Simulation summary

| Crystal | Method | Remark | Conduction band offset of the second layer with respect to the first layer [eV] | Valence band offset of the first layer with respect to the second layer [eV] | Theoretical bandgap of the first layer [eV] | Theoretical bandgap of the second layer [eV] |
|---|---|---|---|---|---|---|
| MgSe/Cd₀.₄₃₇₅Mg₀.₅₆₂₅S₀.₈₁₂₅Se₀.₁₈₇₅ heterojunction on Zn₀.₄₃₇₅Mg₀.₅₆₂₅Se(001) | HSE06 + SOC | - | -0.604 | 0.103 | 3.54 | 3.04 |
| AlP/AlAs heterojunction on AlP(110) | HSE06 + SOC | - | -0.0380 | -0.818 | 2.25 | 1.39 |
| In0.625Al0.375P/In0.4375Al0.5625As on GaP0.5Sb0.5(001) | HSE06 + SOC | - | -0.152 | -0.387 | 2.16 | 1.63 |
| GaSb/InAs₁₋ₓSbₓ (x = 0.5625) heterojunction on GaSb(001) | HSE06 + SOC | a layer has next to no gap | -0.612 | 0.0400 | 0.589 | 0.0167 |
| InₓGa₁₋ₓSb (x = 0.25)/AlAs₁₋ₓSbₓ (x = 0.75) heterojunction on In₀.₁₂₅Al₀.₈₇₅Sb(001) | HSE06 + SOC | - | 0.428 | 0.468 | 0.323 | 1.22 |
| GaAs₁₋ₓSbₓ (x = 0.875)/InₓGa₁₋ₓAs (x = 0.9375) heterojunction on InAs(001) | HSE06 + SOC | - | -0.736 | 0.526 | 0.487 | 0.277 |
| In0.125Ga0.875As/In0.5Al0.4375Ga0.0625As on In0.375Al0.625As(001) | HSE06 + SOC | - | 0.263 | 0.300 | 0.777 | 1.34 |
| Hg₀.₆₈₇₅Cd₀.₀₆₂₅Mg₀.₂₅S₀.₆₈₇₅Te₀.₃₁₂₅/ZnSe₁₋ₓTeₓ (x = 0.8125) heterojunction on ZnTe(110) | HSE06 + SOC | - | 1.35 | -0.343 | 0.714 | 1.72 |